| Compound | Symmetry | Case | Theory | Seebeck coefficient (1e+18 cm⁻³ doping, 900 K) [μV K⁻¹] | Seebeck coefficient (1e+19 cm⁻³ doping, 900 K) [μV K⁻¹] | Seebeck coefficient (1e+20 cm⁻³ doping, 900 K) [μV K⁻¹] | Seebeck coefficient (1e+21 cm⁻³ doping, 900 K) [μV K⁻¹] |
|---|---|---|---|---|---|---|---|
| KC₃O₄N₃ | C2/m | hole carriers | HSE06 + SOC | 660 | 462 | 268 | 96 |
| MgInGaTe₄ | I4̄ | conduction electrons | r2SCAN + SOC | -682 | -484 | -294 | -135 |